* CaHfO2Te (space group I4mm), (100) surface, 3.8 Å film: GGA-PBE ⟨dNN⟩ 2.216 Å, distance between the top and bottom atomic planes of the slab 3.091 Å, min. internuclear distance 1.875 Å
* Ni3S2, (10-11) slab, thickness ≈ 12 Å, Al substituted for the outermost Ni: GGA-PBE ⟨dNN⟩ 2.238 Å, z_max − z_min of the atomic positions 11.95 Å, nearest-neighbor distance between a substituted site and the rest of the film 2.332 Å
* In4AlAs2Sb3 (space group R3m, no. 160), (11-20) surface, film 4.5 angstroms in thickness: GGA-PBE ⟨dNN⟩ 2.662 Å, distance between the top and bottom atomic planes of the slab 3.143 Å, min. internuclear distance 2.629 Å
* Ge2Sb2Te5 (space group Cm, no. 8), (010) surface, film 12.0 angstroms in thickness: r²SCAN ⟨dNN⟩ 2.770 Å, distance between the top and bottom atomic planes of the slab 9.665 Å, min. internuclear distance 2.719 Å
* Hf2ZrCN (space group R3m, no. 160), (11-20) surface, film 6.5 angstroms in thickness: r²SCAN ⟨dNN⟩ 2.115 Å, distance between the top and bottom atomic planes of the slab 4.817 Å, min. internuclear distance 2.001 Å
* Sr2Si (space group Pnma, no. 62), (010) surface, film 5.1 angstroms in thickness: GGA-PBEsol ⟨dNN⟩ 3.033 Å, distance between the top and bottom atomic planes of the slab 2.839 Å, min. internuclear distance 3.033 Å
* ThTl3 (space group Pm-3m, no. 221), (111) surface, film 5.5 angstroms in thickness: r²SCAN ⟨dNN⟩ 3.117 Å, distance between the top and bottom atomic planes of the slab 3.102 Å, min. internuclear distance 3.094 Å
* C (space group R-3m, no. 166), atomically thin sheet, 3L: rev-vdW-DF2 ⟨dNN⟩ 1.423 Å, z_max − z_min of the atomic positions 6.904 Å, mean interlayer spacing ⟨d⟩ 3.452 Å